Simulation summary

When MnAuSe₄ (P2/m) is calculated with r2SCAN, the density of states within about 0.4 eV of the Fermi level is 0.382 states/eV per atom, the spin polarisation near the Fermi level is -15.04 % and the largest spin moment on one atom is 2.944 μB. We ran HISS on a neutral interstitial hydrogen atom in Ge₅Te₆ (C2/m) (33-atom cell) and found that its density of states within about 0.4 eV of the Fermi level is 0.318 states/eV per atom. When Fe substituting for Cu in AgCu4 (C2/m) (1 in 24) is calculated with HISS, the density of states within about 0.4 eV of the Fermi level is 0.201 states/eV per atom, the spin polarisation near the Fermi level is -2.28 %, the net spin moment of the cell is 3.031 μB and the largest spin moment on one atom is 3.053 μB. We ran vdW-DF2 on a tin-for-aluminum substitution (next to 2 Co and 6 Fe) in FeCoAl₂ (Pmma) (1 in 16) and found that its density of states within about 0.4 eV of the Fermi level is 0.737 states/eV per atom and its spin polarisation near the Fermi level is -18.51 %. We ran r2SCAN+D3(BJ)-ATM on a calcium-for-yttrium substitution in pyrochlore Y₂Mo₂O₇ (1 in 8) and found that its density of states within about 0.4 eV of the Fermi level is 0.231 states/eV per atom, its spin polarisation near the Fermi level is 99.94 %, its net spin moment of the cell is 15 μB and its largest spin moment on one atom is 1.288 μB. We ran r2SCAN+rVV10 on Mo₃VTe₈ (Pmm2) and found that its density of states within about 0.4 eV of the Fermi level is 0.325 states/eV per atom, its spin polarisation near the Fermi level is -12.60 % and its largest spin moment on one atom is 1.338 μB. When Ca₂Mg₆Y (P6/mmm) is calculated with LDA, the density of states within about 0.4 eV of the Fermi level is 0.783 states/eV per atom. When the neutral rhodium self-interstitial in La₆RhSb₂ (P31m) (27-atom cell) is calculated with vdW-DF-cx, the density of states within about 0.4 eV of the Fermi level is 1.062 states/eV per atom.